Within HISS, Mo4Cu3 [Fmmm] (remark: doubtful: it relaxed to a cell whose proportions differ from the given one's by over 8%) is found to have an average volume per atom of 13.9 Å³/atom.
Within TPSSh, NiPbH6 [R-3m] (-2.4% biaxial strain in the (10-10) plane) is found to have a theoretical smallest direct gap of 3.081 eV.
Within DFT (PBEsol), Ge6TeSe3S2 [P1] (-3% biaxial strain in the (001) plane) is found to have a first-shell Ge bond distance (max.) of 3.143 Å and a lattice strain perpendicular to the (001) planes of 2.247 %.
Mn2Fe5Pt3 [P2/m] was studied in MACE-MPA-0 (machine-learned potential), where its Voigt–Reuss–Hill shear modulus equals 81.19 GPa, its modulus of elasticity (Hill average) equals 207.7 GPa, its ν (Hill average) equals 0.279, its aggregate compressional wave velocity V_P equals 4.645 km/s, its v_t (polycrystal) equals 2.572 km/s and its θ_D^el equals 361.1 K.
Sr2Sc2O5 [P4/mmm] (-2% uniaxial strain along [100]) was studied in HSE06 hybrid DFT, where its average volume per atom equals 14.5 Å³/atom.
Within DFT (PBEsol), gallium orthovanadate [P2/c] (on the lattice of GaTaO4) is found to have a median optical transition energy of 3.891 eV.
Within HSE06 hybrid DFT, Cd2NiC10N4O8H14Cl4 [P-1] (remark: doubtful: two programs disagree under PBEsol) is found to have a theoretical energy band gap of 3.87 eV.
AgScTeS [I212121] was studied in DFT (PBEsol), where its CBM effective mass equals 0.66 m0.